Calculated properties

| Compound | Space group | Case | Functional | Electron affinity χ [eV] |
|---|---|---|---|---|
| orthorhombic NaC (010) surface | Immm, orthorhombic | 13.5 Å thick layer | HSE12 | 1.55 |
| BaSO4 | Pnma | (100) surface, 13.3 Å film | vdW-DF3-opt1 | 1.04 |
| NaRhS2 | P-3m1 | (11-20) surface, 7.2 Å film | rSCAN | 4.32 |
| HgTlCl | - | thin film exposing the (100) face, approximately 9 Å thick, indexed in the ordered unit cell, with F on the outermost Cl sites | SCAN+rVV10 | 3.54 |